{"formula": "layered perovskite Sr2TiO4", "case": "Se_O center (next to 2 Ti), on 1 of 20 sublattice sites", "xc": "DFT (r2SCAN)", "ΔE_sub [eV]": 6.3}
{"formula": "BaRhIrSn2", "sg": "I-4m2", "case": "K_Ba center, on 1 of 5 sublattice sites", "xc": "DFT-PBEsol", "ΔE_sub [eV]": 1.4}
{"formula": "D022 NbPd3", "sg": "I4/mmm", "case": "Na substituting for Pd (site 1 of 2), 1 in 27", "xc": "hybrid DFT (HSE06)", "ΔE_sub [eV]": 2.4}
{"formula": "In4Sn", "sg": "C2/m", "case": "Pb_Sn center, on 1 of 6 sublattice sites", "xc": "vdW-DF3-opt1", "remark": "doubtful: it includes the strain energy of another functional's geometry", "ΔE_sub [eV]": 0.2}
{"formula": "Si4Ge3Sn", "sg": "C2", "case": "C_Sn center, on 1 of 6 sublattice sites", "xc": "MACE-MPA-0 (machine-learned potential)", "ΔE_sub [eV]": 1.2}
{"formula": "Hf6Zr2CN7", "sg": "Pmmm", "case": "B_N center (site 5 of 5), on 1 of 14 sublattice sites", "xc": "DFT-PBEsol", "ΔE_sub [eV]": 2.2}
{"formula": "beta-NaBH4", "sg": "#137", "case": "zinc incorporated on the boron sublattice, 1 out of 8", "xc": "MACE-MPA-0 (machine-learned potential)", "remark": "doubtful: it relaxed to a cell whose proportions differ from the given one's by over 8%", "ΔE_sub [eV]": 2.9}
{"formula": "Mg9AgIn2", "sg": "P4/mmm", "case": "Sn_In center, on 1 of 8 sublattice sites", "xc": "DFT (r2SCAN)", "ΔE_sub [eV]": -0.1}
{"formula": "CdHg3Se4", "sg": "I-42m", "case": "As_Se center, on 1 of 16 sublattice sites", "xc": "MACE-MPA-0+D3(BJ) (machine-learned potential)", "ΔE_sub [eV]": 1.0}
{"formula": "MoN", "sg": "P31c", "case": "Mg substituting for Mo (site 1 of 2), 1 in 24", "xc": "DFT (r2SCAN)", "remark": "doubtful: a reported test of magnetic order or of stability may not show what is said of it", "ΔE_sub [eV]": -0.8}
{"formula": "CsSrCO3F", "sg": "Amm2", "case": "Na_Sr center, on 1 of 4 sublattice sites", "xc": "WC", "remark": "doubtful: it includes the strain energy of another functional's geometry", "ΔE_sub [eV]": 5.1}
{"formula": "IrB3", "sg": "P6_3/mmc", "case": "Al_B center (6-fold site), on 1 of 54 sublattice sites", "xc": "DFT-PBEsol", "ΔE_sub [eV]": 2.3}
{"formula": "SnGe5Si2", "sg": "Amm2", "case": "As_Si center, on 1 of 8 sublattice sites", "xc": "optB88-vdW", "remark": "doubtful: it includes the strain energy of another functional's geometry", "ΔE_sub [eV]": 0.1}
{"formula": "ZrW2O8", "sg": "Pmn2_1", "case": "Se_O center (site 4 of 6), on 1 of 32 sublattice sites", "xc": "DFT-PBEsol", "ΔE_sub [eV]": 2.9}
{"formula": "SnTe2", "sg": "C2/m", "case": "Bi substituting for Te, 1 in 16", "xc": "r2SCAN+rVV10", "remark": "doubtful", "ΔE_sub [eV]": 0.3}
{"formula": "La4AlSn3", "sg": "Pmm2", "case": "Cd_Al center, on 1 of 4 sublattice sites", "xc": "r2SCAN+SOC", "remark": "doubtful: it includes the strain energy of another functional's geometry", "ΔE_sub [eV]": 0.3}